DFT results

Sb_2 on Ru(0001) with every fcc hollow filled by H (lowest form found, unreacted with the surface) was studied in r2SCAN+rVV10 (remark: this method missed its lab check), where its binding energy per atom against free atoms (positive if bound) equals 3.34 eV.
a supported Mn4 cluster on low-cristobalite SiO2(101) covered with OSiMe3 at 2.4 groups/nm² and OH at 2.4 groups/nm² (lowest form found, unreacted with the surface) was studied in rev-vdW-DF2 (remark: the same calculation in r2SCAN+rVV10 missed its lab check; may include a change of the surface itself; an atom lies within the surface; rests on an intact structure that is metastable against reacting with the surface; a cluster changed between flat and heaped in this method; the flat form may be barely stable, or a saddle; its magnetic state differs between methods; the flat form isn't level), where its binding energy per atom against free atoms (positive if bound) equals 1.20 eV and its energy to split into adsorbed clusters of 2 and 2 atoms equals 2.40 eV.
Within HSE06+D3(BJ)//r2SCAN+rVV10, a 4-atom Mg cluster on bare Si(100), with buckled dimers (p(2×2)) (lowest form found, unreacted with the surface) (remark: the same calculation in r2SCAN+rVV10 missed its lab check) is found to have a binding energy per atom against free atoms (positive if bound) of 2.05 eV and an energy to split into adsorbed clusters of 2 and 2 atoms of 0.37 eV.
a supported Sn_6 cluster on NH2- and NH-covered β-Si3N4(10-10) (4.5 and 4.5 per nm², respectively) (lowest form found, unreacted with the surface) was studied in HSE06+D3(BJ)//r2SCAN+rVV10 (remark: the same calculation in r2SCAN+rVV10 missed its lab check), where its binding energy per atom against free atoms (positive if bound) equals 2.91 eV and its energy to split into adsorbed clusters of 4 and 2 atoms equals 2.30 eV.